In experiments on InAs (F-43m), the surface energy is 0.43 J/m² (single crystal, (110) face, indentation). According to r2SCAN, a rock-salt indium arsenide(311) slab has a surface energy σ of 0.47 J m⁻².
At the AMSET without the carriers' screening of phonons (r2SCAN's bands fitted to HSE06's, with spin-orbit coupling) level, MgCu2GeTe4 in I-42m, no. 121 shows an AMSET hole drift mobility at T = 600 K of 145 cm2/V·s, a p-type PF_max (AMSET, 600 K) of 34.2 μW/(cm K²), a p-type Seebeck coefficient S (10¹⁹ cm⁻³, 600 K, AMSET) of 353 μV/K, a p-type zT_max at 600 K for an assumed κ_lat of 1.17, an AMSET hole mobility along the second-best axis at 600 K of 135 cm2/V·s and a polar optical phonon scattering rate of holes in the pure crystal at 600 K of 22.0 per ps.
According to r2SCAN, ZrSc3N4 in Pm-3m, no. 221 has a r2SCAN resistivity of a square wire of width 8 nm at 300 K of 25.3 micro-ohm cm.
According to r2SCAN, Li2CuVS4 in P222 has a calculated density of 2.30 g/cm^3, a signed distance to the hull of all other phases (positive above) of 11 meV/atom and a crystal binding energy relative to isolated atoms of 4.01 eV/atom.
According to r2SCAN+rVV10, Hf2Au3 in I4/mmm has a calculated density of 16.94 g/cm^3, a signed distance to the hull of all other phases (positive above) of 64 meV/atom, a crystal binding energy relative to isolated atoms of 5.51 eV/atom and a D(E_F) of 0.65 per eV per atom.
According to r2SCANh, Sm4Si2O7Se3 in I41/amd, no. 141 (remark: 4f levels left out) has a calculated minimum direct energy gap of 3.41 eV and a bandgap calculated with spin–orbit coupling (SOC) of 3.37 eV.
At the DD-r2SCANH level, Be2PN3 in Cmc21, no. 36 shows a calculated energy gap of 7.30 eV.
At the r2SCAN level, MgSn2O3 in Pnma shows a calculated density of 5.47 g/cm^3, a signed distance to the hull of all other phases (positive above) of 98 meV/atom and a crystal binding energy relative to isolated atoms of 4.60 eV/atom.